Computed values

Crystal & Symmetry & Theory & Remark & E$_{f}$ [eV per atom] \\
\hline
CuPSiZr & P4/nmm & MS2 & doubtful: it includes the strain energy of another functional's geometry & -0.71 \\